{"compound": "gas-phase ion-pair formation e⁻ + InMe(nPr) → InMe⁻ + nPr⁺ (rearranged) + e⁻", "method": "CCSD(T)//ωB97X-D3(BJ)", "remark": "not checked against measurements", "reaction threshold energy from thermochemistry at 0 K [eV]": 8.02}
{"compound": "Ru(OAc)⁺ + OAc + 2e⁻ channel in electron ionization of gas-phase Ru(OAc)2", "method": "r²SCAN-D4//ωB97X-D3(BJ)", "remark": "not checked against measurements", "reaction threshold energy from thermochemistry at 0 K [eV]": 11.70}
{"compound": "gas-phase dissociative ionization e⁻ + HfCpH2 → HfCpH⁺ + H + 2 e⁻", "method": "B2GP-PLYP-D3(BJ)//ωB97X-D3(BJ)", "remark": "not checked against measurements", "reaction threshold energy from thermochemistry at 0 K [eV]": 9.23}
{"compound": "reaction Mo(C6H6)(CO)3(g) + e⁻ → Mo(CO)3⁻(g) + C6H6(g)", "method": "PBE0-D3(BJ)//ωB97X-D3(BJ)", "remark": "not checked against measurements", "reaction threshold energy from thermochemistry at 0 K [eV]": 1.28}
{"compound": "dissociative electron capture by gaseous RhFCl2 to give RhCl2 + F⁻", "method": "PBE0-D3(BJ)//ωB97X-D3(BJ)", "remark": "not checked against measurements", "reaction threshold energy from thermochemistry at 0 K [eV]": -0.37}
{"compound": "gas-phase electron-impact dissociative ionization WHCl2 + e⁻ → Cl⁺ + WHCl + 2e⁻", "method": "PBE0-D3(BJ)//ωB97X-D3(BJ)", "remark": "not checked against measurements", "reaction threshold energy from thermochemistry at 0 K [eV]": 17.46}
{"compound": "gas-phase dissociative ionization e⁻ + MoOCl(NMe2) → MoO(NMe2)⁺ + Cl + 2 e⁻", "method": "ωB97M-V//ωB97X-D3(BJ)", "remark": "not checked against measurements; a ground state's spin is unsure", "reaction threshold energy from thermochemistry at 0 K [eV]": 11.59}
{"compound": "the gas-phase ion-pair formation e⁻ + Mo(OH)4 → Mo(OH)3⁺ + OH⁻ + e⁻", "method": "B2GP-PLYP-D3(BJ)//ωB97X-D3(BJ)", "remark": "not checked against measurements; a ground state's spin is unsure", "reaction threshold energy from thermochemistry at 0 K [eV]": 9.30}
{"compound": "gas-phase dissociative ionization e⁻ + GaH3(NMe3) → GaH2(NMe3) + H⁺ + 2 e⁻", "method": "B2GP-PLYP-D3(BJ)//ωB97X-D3(BJ)", "remark": "not checked against measurements", "reaction threshold energy from thermochemistry at 0 K [eV]": 17.09}
{"compound": "gas-phase electron-impact dissociative ionization CF3OCHF2 + e⁻ → F⁺ + CF3OCHF + 2e⁻", "system": "parent molecule: difluoromethyl trifluoromethyl ether", "method": "PBE0-D3(BJ)//ωB97X-D3(BJ)", "reaction threshold energy from thermochemistry at 0 K [eV]": 22.56}
{"compound": "dissociative electron capture by gaseous SiFBrI2 to give SiFBrI + I⁻", "method": "ωB97M-V//ωB97X-D3(BJ)", "remark": "not checked against measurements", "reaction threshold energy from thermochemistry at 0 K [eV]": 0.10}
{"compound": "dissociative electron capture by gaseous C2H3Cl to give CH2CCl + H⁻", "system": "parent molecule: chloroethylene", "method": "r²SCAN-D4//ωB97X-D3(BJ)", "remark": "not checked against measurements", "reaction threshold energy from thermochemistry at 0 K [eV]": 3.68}
{"compound": "electron-impact fragmentation of WCl5 gas into the cation WCl4⁺ and the atomic anion Cl⁻", "method": "ωB97M-V//ωB97X-D3(BJ)", "remark": "not checked against measurements", "reaction threshold energy from thermochemistry at 0 K [eV]": 7.31}
{"compound": "gas-phase dissociative ionization e⁻ + StBu → tBu⁺ + S + 2 e⁻", "system": "parent molecule: tert-butanethiyl radical", "method": "B2GP-PLYP-D3(BJ)//ωB97X-D3(BJ)", "remark": "not checked against measurements", "reaction threshold energy from thermochemistry at 0 K [eV]": 9.58}
{"compound": "gas-phase dissociative electron attachment e⁻ + HfCp2F → HfCp2 + F⁻", "method": "r²SCAN-D4//ωB97X-D3(BJ)", "remark": "not checked against measurements; a ground state's spin is unsure", "reaction threshold energy from thermochemistry at 0 K [eV]": 3.55}
{"compound": "gas-phase ion-pair formation e⁻ + Al(C5Me5)Me → AlMe⁺ + C5Me5⁻ + e⁻", "method": "B2GP-PLYP-D3(BJ)//ωB97X-D3(BJ)", "remark": "not checked against measurements", "reaction threshold energy from thermochemistry at 0 K [eV]": 8.28}
{"compound": "gas-phase ion-pair formation e⁻ + InMe2(NEt2) → InMe(NEt2)⁺ + CH3⁻ + e⁻", "method": "PBE0-D3(BJ)//ωB97X-D3(BJ)", "remark": "not checked against measurements", "reaction threshold energy from thermochemistry at 0 K [eV]": 8.34}
{"compound": "H-loss channel forming IrCl3⁻ in DEA to gaseous IrHCl3", "method": "CCSD(T)//ωB97X-D3(BJ)", "remark": "not checked against measurements; a ground state's spin is unsure", "reaction threshold energy from thermochemistry at 0 K [eV]": -0.81}
{"compound": "dissociative attachment of a free electron to an isolated TeCl molecule to form Te⁻ and Cl", "method": "B2GP-PLYP-D3(BJ)//ωB97X-D3(BJ)", "remark": "not checked against measurements", "reaction threshold energy from thermochemistry at 0 K [eV]": 0.73}
{"compound": "the gas-phase dissociative ionization e⁻ + Si(O)Me2 → SiMe2⁺ + O + 2 e⁻", "method": "B2GP-PLYP-D3(BJ)//ωB97X-D3(BJ)", "remark": "not checked against measurements", "reaction threshold energy from thermochemistry at 0 K [eV]": 14.24}
{"compound": "electron-impact fragmentation of GeCl3(OH) gas into the cation GeCl2(OH)⁺ and the atomic anion Cl⁻", "method": "r²SCAN-D4//ωB97X-D3(BJ)", "remark": "not checked against measurements", "reaction threshold energy from thermochemistry at 0 K [eV]": 8.56}
{"compound": "the gas-phase ion-pair formation e⁻ + GeCl3(NMe2) → GeCl2(NMe2)⁺ + Cl⁻ + e⁻", "method": "r²SCAN-D4//ωB97X-D3(BJ)", "remark": "not checked against measurements", "reaction threshold energy from thermochemistry at 0 K [eV]": 7.55}
{"compound": "gas-phase dissociative electron attachment e⁻ + GeH3(iPr) → GeH2(iPr)⁻ + H", "method": "PBE0-D3(BJ)//ωB97X-D3(BJ)", "remark": "not checked against measurements", "reaction threshold energy from thermochemistry at 0 K [eV]": 2.02}
{"compound": "the gas-phase dissociative ionization e⁻ + InMe2(NCO) → InMe(NCO) + CH3⁺ + 2 e⁻", "method": "CCSD(T)//ωB97X-D3(BJ)", "remark": "not checked against measurements", "reaction threshold energy from thermochemistry at 0 K [eV]": 12.50}
{"compound": "electron-impact fragmentation of OCH2CF3 gas into a rearranged CF3CH2⁺ cation and the atomic anion O⁻", "system": "parent molecule: 2,2,2-trifluoroethoxyl radical", "method": "PBE0-D3(BJ)//ωB97X-D3(BJ)", "remark": "not checked against measurements", "reaction threshold energy from thermochemistry at 0 K [eV]": 11.49}
{"compound": "the gas-phase dissociative ionization e⁻ + NiBr(NH2) → NiBr + NH2⁺ + 2 e⁻", "method": "PBE0-D3(BJ)//ωB97X-D3(BJ)", "remark": "not checked against measurements", "reaction threshold energy from thermochemistry at 0 K [eV]": 14.16}
{"compound": "gas-phase dissociative ionization e⁻ + Ga(allyl)Me2 → GaMe2⁺ + allyl + 2 e⁻", "method": "PBE0-D3(BJ)//ωB97X-D3(BJ)", "remark": "not checked against measurements", "reaction threshold energy from thermochemistry at 0 K [eV]": 8.35}
{"compound": "the gas-phase dissociative electron attachment e⁻ + CH2(SiCl3)2 → SiCl3CH2SiCl2⁻ + Cl", "system": "parent molecule: bis(trichlorosilyl)methane", "method": "B2GP-PLYP-D3(BJ)//ωB97X-D3(BJ)", "remark": "not checked against measurements", "reaction threshold energy from thermochemistry at 0 K [eV]": 2.05}
{"compound": "gas-phase electron–MoClBr collision process yielding the MoBr⁺ fragment ion, a neutral Cl atom and 2 free electrons", "method": "B2GP-PLYP-D3(BJ)//ωB97X-D3(BJ)", "remark": "not checked against measurements", "reaction threshold energy from thermochemistry at 0 K [eV]": 11.90}
{"compound": "dissociative electron attachment to gas-phase Fe(OH)2 forming OH⁻ and Fe(OH)", "method": "PBE0-D3(BJ)//ωB97X-D3(BJ)", "remark": "not checked against measurements; a ground state's spin is unsure", "reaction threshold energy from thermochemistry at 0 K [eV]": 2.87}
{"compound": "the gas-phase dissociative ionization e⁻ + SiHClBrI → SiClBrI⁺ + H + 2 e⁻", "method": "CCSD(T)//ωB97X-D3(BJ)", "remark": "not checked against measurements", "reaction threshold energy from thermochemistry at 0 K [eV]": 11.24}
{"compound": "the gas-phase ion-pair formation e⁻ + MeOCH2CH2OMe → CH3OCH2CH2OCH2⁺ (rearranged) + H⁻ + e⁻", "system": "parent molecule: 1,2-dimethoxyethane", "method": "r²SCAN-D4//ωB97X-D3(BJ)", "remark": "not checked against measurements", "reaction threshold energy from thermochemistry at 0 K [eV]": 9.49}